Calculated properties

With r²SCAN, we obtain for a neutral vacant bismuth site in Ba3SrBiO6 in R-3, #148 (3b lattice site, (x, y, z) = (0, 0, 0.5), Bi-rich chemical potential limit) a formation energy without structural relaxation of 5.66 eV and a total magnetic moment change ΔM of 1 μ_B.